DFT results

With DFT-r2SCAN, we obtain for AgPtPd2Ba6 (space group R3) a ρλ along the worst axis of 45.1 ×10⁻¹⁶ Ω m².